{"compound": "am-InGaZnO4", "system": "In atom (bonded to 5 O; 3.62 Å from the defect) at interstitial H (charge +1; as a hydroxyl; nearest metals In at 2.5 Å, In at 2.7 Å, In at 2.7 Å, Ga at 2.7 Å and Ga at 2.8 Å)", "method": "r2SCAN meta-GGA", "remark": "not checked against measurements; a learned potential made the glass; without the cell's charged background, about 0.2 eV higher per unit of positive charge; with the core hole its sign may differ", "initial-state indium 1s core-electron binding energy minus its mean value in the film without defects [eV]": 0.16, "ΔEB(In 1s, initial state) with respect to the same site in the defect-free cell [eV]": 0.21}